{"formula": "N on Si's site near the interface of SiO2 on Si0.75Ge0.25(001) strained to Si", "case": "z = 2.4 Å into Si0.75Ge0.25, with z = 0 at interface 1", "xc": "TASK", "remark": "one site in one model; one charge is only metastable; includes a wider rearrangement of the stack; the same calculation in HSE06 missed its lab check", "ε(+1/0) − E_VBM, Si0.75Ge0.25 [eV]": -0.27}